DFT results

We ran r2SCAN on CaO (burnt lime) (Fm-3m, #225) (tensile axis ∥ [111], all other σij = 0) (remark: past the first instability in r2SCAN) and found that its distance between the Ca-O neighbours that the load stretches most (at 50% tensile strain) is 2.900 Å.